Computed values

When SiH2I2 adsorbed on Si-terminated MnP-type RhSi(011) (axes b < a < c) precovered with 12.6 Si per nm² (1.58 nm² cell) is calculated with r2SCAN+rVV10//rev-vdW-DF2 (remark: the same calculation in rev-vdW-DF2 missed its lab check on clean surfaces; the search may have missed a lower arrangement of the layer), the adsorption energy (negative if bound) is -0.66 eV.

When Al(N(CH3)2)3 adsorbed on Al/Ni-terminated NiAl(110) precovered with 3.0 (Cp) per nm² (slab cell with a surface area of 1.64 nm²) is calculated with r2SCAN+rVV10//rev-vdW-DF2 (remark: the same calculation in rev-vdW-DF2 missed its lab check on clean surfaces), the adsorption energy (negative if bound) is -0.90 eV.

We ran ωB97M-V//r2SCAN+rVV10 on MoCl$_5$ adsorbed on the fluorinated wurtzite ZnO(10$\bar{1}$0) surface with a surface F density of 11.9 nm⁻² (molecular adsorption, coverage 0.75 nm⁻²) (remark: not checked against measurements; partly dissociated, with a bond stretched by over 18%; the surface is metastable, as it has a lower form; at best metastable, as a reacted form is lower in r2SCAN+rVV10; a bond of the surface opens) and found that its adsorption energy (negative if bound) is -2.53 eV.

When adsorbed SiH$_4$ on Mo(321) with preadsorbed F at 10.8 atoms/nm² (slab cell with a surface area of 1.11 nm²) is calculated with rev-vdW-DF2 (remark: this method missed its lab check on clean surfaces; the layer rearranges into a higher form than its reference, and a lower one may exist; an adsorbed state may be short-lived; it may split as it lands), the adsorption energy (negative if bound) is -0.79 eV.

We ran rev-vdW-DF2 on Si(CH$_3$)$_3$(OH) adsorbed on the W(110) surface (remark: this method missed its lab check) and found that its adsorption energy (negative if bound) is -1.06 eV and its formation energy (against CH4(g), SiH4(g), H2O(g) and H2(g)) is -1.22 eV.

When Zr(NMe2)4 adsorbed on a free monolayer of h-BN (molecular adsorption, coverage 0.74 nm⁻²) is calculated with ωB97M-V//r2SCAN+rVV10 (remark: not checked against measurements), the adsorption energy (negative if bound) is -0.84 eV.

We ran r2SCAN+rVV10 on WF$_6$ adsorbed on bare 4H-SiC(11$\bar{2}$0) (molecular adsorption, coverage 0.93 nm⁻²) (remark: this method missed its lab check; partly dissociated, with a bond stretched by over 18%; the gap nearly closes, so it's sensitive to the cell and method; at best metastable, as a reacted form is lower in r2SCAN+rVV10) and found that its adsorption energy (negative if bound) is -2.87 eV.

We ran r2SCAN+rVV10//rev-vdW-DF2 on Ni(CH2CHCH2)2 adsorbed on Si-terminated NiSi2(111) precovered with 5.2 CH3 per nm² (1.15 nm² cell) (remark: the same calculation in rev-vdW-DF2 missed its lab check on clean surfaces) and found that its adsorption energy (negative if bound) is -1.90 eV and its change in adsorption energy from the clean surface (positive if weaker) is 1.27 eV.

We ran rev-vdW-DF2//r2SCAN+rVV10 on B$_2$H$_6$ on Ge(100)-(2×1) where every dimer carries one OH on one atom and one H on the other, the OH always on the same side of the row (molecular adsorption, coverage 0.78 nm⁻²) (remark: not checked against measurements) and found that its adsorption energy (negative if bound) is -0.31 eV.

We ran r2SCAN+rVV10//rev-vdW-DF2 on Al(CH$_3$)$_3$ adsorbed on the Al-terminated RuAl(100) surface pre-covered by 14.9 F nm⁻² (slab cell with a surface area of 1.07 nm²) (remark: the same calculation in rev-vdW-DF2 missed its lab check on clean surfaces; the surface itself rearranges) and found that its adsorption energy (negative if bound) is -0.85 eV.

When RuCp2 adsorbed on amorphous Si3N4 with 4.3 F and 4.3 NH per nm² (coverage 0.86 per nm², intact) is calculated with RPBE-D3//r2SCAN+rVV10 (remark: not checked against measurements; one small patch, and a learned potential made the glass; the surface is metastable, as it has a lower form), the adsorption energy (negative if bound) is -0.67 eV.

When atomic iodine adsorbed on iridium (111) with fluorine preadsorbed at 13.6 atoms/nm² (slab cell with a surface area of 1.03 nm²) is calculated with r2SCAN+rVV10//rev-vdW-DF2 (remark: the same calculation in rev-vdW-DF2 missed its lab check on clean surfaces), the adsorption energy (negative if bound) is -2.92 eV and the change in adsorption energy from the clean surface (positive if weaker) is 0.43 eV.